## OsCoRe3 in #63
r²SCAN results
formation energy from the elements: 0.0 eV per atom

## cuprous sulfide (Cu2S) in #224
HSE06 results
formation energy from the elements: -0.3 eV per atom
experimental value: Cu2S (phase not stated): formation enthalpy -79.5 kJ/mol, or -0.275 eV/atom